Simulation summary

Within PBEsol, a (11-20) film of aluminum boride (AlB2) (about 8 Å thick, with manganese in place of the outermost aluminum) is found to have a net magnetization of 0.28 μB per atom.
The (110) surface plane of NaCl-type RbH (4.2 Å thick layer) was studied in PBEsol, where its surface energy equals 0.24 J/m^2.
Cd1 Ge1 I6 [P312] was studied in r2SCAN+D3(BJ), where its calculated band-gap energy equals 0.00 eV.
Within non-SCC DFTB (tight binding), the (110) surface plane of orthorhombic tridymite (SiO2) [C222_1] (8.8 Å thick layer) is found to have a surface energy of 0.69 J/m^2. In the lab, SiO2 (amorphous) shows a mean surface energy of 0.26 J/m² (siloxane (Si-O-Si) surface).